Simulation summary

compound & space group & method & shear modulus [GPa] & Young's modulus (Y) [GPa] \\
\hline
CsCu$_{5}$S$_{3}$ & Pmma & r2SCAN+rVV10 & 20 & 52 \\
D03 Ta$_{3}$W & Fm-3m & r2SCAN & 74 & 200 \\
Tc$_{4}$Al$_{3}$ & I4/mmm & r2SCAN & 131 & 328 \\
FeCu3Al4 & P4/mmm & r2SCAN & 73 & 185 \\